Computed values

compound, space group, case, method, average DOS within approximately ±0.2 eV of the Fermi level [states/eV per atom]
SrCaAg2(110) surface, "P4/mmm, No. 123", 5.3 Å thick film, HLE17, 0.710